Simulation summary

DFT (r2SCAN) gives SrFe2P2 (I4/mmm) a net magnetic moment μ of 0.00 μB/atom.
DFT (r2SCAN) predicts that Ca2LaMg4Ge4 (Immm) has an atomic volume of 22.7 Å³ per atom.
DFT-PBE predicts that Ba2WMo3P4 (P42/mcm) has an enthalpy of formation of -0.64 eV/atom.
DFT (r2SCAN) gives BaIr2Ga2(0 0 1) (I4/mmm) (different surface termination) a surface energy σ of 1.00 J m-2.
DFT (r2SCAN) gives Ca6AlSbO2 (P4/mmm) an atomic volume of 22.2 Å³ per atom.
r2SCAN gives ZnTe, doped with 10^18.35 cm⁻³ As, grown at 950 °C with anion share 0.42 (remark: an upper limit) a log₁₀(compensating charge density/cm⁻³) of 12.
DFT-PBE predicts that Sr4Cu13 (R-3m) has an enthalpy of formation of -0.01 eV/atom.
DFT-PBE predicts that Lu4ON3 (Pm-3m) has an enthalpy of formation of -2.05 eV/atom.